Computed values

According to r2SCAN+rVV10 on r2SCAN geometries, the recoil ejection of F from the surface of initially clean Ge(100)-p(2×2) (asymmetric dimers) with 1.6 HF/nm² added (primary knock-on atom F in the topmost position, 1 F–Ge bond to the slab, directed along the normal toward vacuum, 1.28 nm² cell, 0 K) (remark: the same calculation in r2SCAN missed its lab check on differences between elements' cohesive energies) has an energy to remove a neutral F atom to infinity without relaxation of 4.89 eV. At the PBEsol ΔSCF on r2SCAN geometries level, an O atom (bonded to 2 Zr at 2.02 to 2.15 Å and 1 Hf at 2.29 Å; 2.1 Å from the defect's centre; 4.0 Å into the orthorhombic Hf0.5Zr0.5O2 from the electrode's outer plane that the polarization points towards) at an O vacancy (2.0 Å into the orthorhombic Hf0.5Zr0.5O2 from the electrode's outer plane that the polarization points towards) in a stack of W(001)/orthorhombic Hf0.5Zr0.5O2/W(001) stack (remark: atoms' shifts narrowly missed their lab check; one small model of the interface; the shift's zero is unsure by a few tenths of an eV) shows an O 1s core-level binding energy shift, referenced to the mean line 3 to 5.5 Å from the metal in orthorhombic Hf0.5Zr0.5O2 without the defect of -0.42 eV, an initial-state part of the O 1s shift (relative to the mean line 3 to 5.5 Å from the metal in the orthorhombic Hf0.5Zr0.5O2 without the defect) of -0.18 eV and a final-state (screening) part of the O 1s shift (relative to the mean line 3 to 5.5 Å from the metal in the orthorhombic Hf0.5Zr0.5O2 without the defect) of -0.24 eV. According to binary-encounter-Bethe (BEB) theory on Hartree-Fock orbitals with an ωB97M-V threshold, gaseous Si(NMe2) (name: (dimethylamido)silicon) (remark: this method missed its lab check) has a peak electron-impact TICS of 11.6 Å². At the r2SCAN on HSE06 geometries level, a vanadium atom occupying a B lattice site in BN (F-43m, no. 216) (charge 0, spin 1, about Td symmetry, nucleus: B with 4 N at 1.52 to 1.58 Å, 2.61 Å from the atom with the most spin, mean of 12 alike) (remark: in a test radical the isotropic part was over 25% off the all-electron value) shows an isotropic ¹¹B hyperfine coupling constant of 8.23 MHz and a ¹¹B anisotropic hyperfine constant b (A∥ = a + 2b) of 1.37 MHz. According to rev-vdW-DF2, Sb in place of one Si atom 4.5 Å below the Si-terminated hexagonal MoSi2(10-11) surface (remark: this method missed its lab check on pure metals) has a formation energy of substitutional Sb at the Si site relative to SbH3(g) − 3/2 H2(g) and Si(s) of 0.63 eV. According to binary-encounter-Bethe (BEB) theory on G0W0 levels//ωB97X-D3(BJ), gaseous As(vinyl) (name: vinylarsenic) (remark: not checked against measurements) has an E(σ_max) for electron-impact ionization of 62 eV. According to harmonic transition-state theory on rev-vdW-DF2, N(CH3)2* → CH3NCH2* + H* on Al/Cu-terminated θ-CuAl2(101) (remark: this method missed its lab check on barriers) has a base-10 logarithm of the forward reaction rate constant in s⁻¹ at 200 °C of -1.5, a base-10 logarithm of the forward reaction rate constant in s⁻¹ at 300 °C of 1.1, a base-10 logarithm of the forward reaction rate constant in s⁻¹ at 400 °C of 3.0 and a log10 of the reverse rate coefficient in s⁻¹ per surface site at 300 °C, for unit coverages of the reacting species of 4.7. According to ωB97M-V/C-PCM//B3LYP-D4, the aqueous cleavage of the Si-N bond of Si(OPO(OH)2)(OH)2-NHSiH3 (a cluster model of nitride in phosphoric acid) by two HF (with 3 extra water molecules treated explicitly, 1 mol L⁻¹ preassembled etchant, via an associative pathway) (remark: this method missed its lab check; ωB97M-V's Si-N barriers are far below those from measured etch rates) has a ΔG‡(25 °C, largest rise from reactants or any earlier minimum) of 33.3 kJ mol⁻¹ and a log10 of the pseudo-first-order Eyring rate constant per bond in s⁻¹ at 25 °C and 1 mol/L preassociated etchant of 7.0. According to PBEsol, a single Mn adatom at a type-A step edge (square microfacet) of Au(111) has an energy at the lower step edge relative to the terrace of -0.892 eV. According to TASK on r2SCAN+rVV10 geometries, a short-circuited TiN(111)/Hf0.5Zr0.5O2(001)/TiN(111) capacitor with a polar Pca2_1 film and Ti-terminated electrodes (8 cation planes, ordered alloy model, TiN in the rock-salt structure strained to fit the film, abrupt interfaces with a single polar domain, P counted from cubic fluorite, top-interface first electrode plane with its metal swapped for Ta, polarized toward the top interface) (remark: not checked against measurements; the reference film became distorted at an interface) has a change in the top-interface n-type Schottky barrier height relative to the unmodified interface of 1.12 eV. According to BEEF-vdW on rescaled rev-vdW-DF2 geometries, an F-atom adlayer on RhAl(110) (Al/Rh-terminated) (10.6 F atoms per nm²) (remark: the same calculation in rev-vdW-DF2 missed its lab check on pure metals; the layer reconstructs the surface, and other reconstructions may be lower; metastable, as a structure with another adatom moved lies lower) has a mean E_ads per F from HF(g) with release of ½ H2(g), negative for exothermic adsorption of -0.91 eV. At the PBEsol level, the band of the B-B stretch of BH2 bonded to B (mixed with the skeletal bend at Si bonded to B and three Si; one mode per cell) at the reacting site after the step Si-H* + B2H6 → Si-B2H5* + H2 on H-terminated Si(100)-(2×1) (one H per dimer atom) (in-plane cell area of 1.2 nm²) (remark: not checked against measurements; the product may have lower forms; rough, from few k-points) shows an infrared band strength per cell, summed over the two in-plane axes of 0.7 km/mol.